Calculated properties

We ran PBEsol ΔSCF on r2SCAN+rVV10 geometries on a surface Hf atom (bonded to 4 O, and to O of the adsorbate; 0.8 Å below the adsorbate-free surface's top heavy atom) beside intact adsorbed CO on bare monoclinic HfO2(001) (coverage 0.95 per nm²) (remark: its lab check passed, but had no case like this; the surface is metastable, as it has a lower form; its calibration, in a metal, may not carry over; a bond of the surface opens; less sure for a transition metal in a compound) and found that its BE(Hf 4f7/2) relative to E_vac of the surface prior to adsorption (single-line experimental calibration) is 21.87 eV.